First-principles data

Si vacancy near the interface of SiO2 on 4H-SiC(11-20), site coordinated to 4 C in the 4H-SiC layer, at a distance of 3.8 Å from interface 2 / r2SCAN (remark: one site in one model; the same calculation in HSE06 missed its lab check) / transition level above valence band of 4H-SiC (-1/-2): 1.91 eV / transition level above valence band of 4H-SiC (-2/-3): 2.45 eV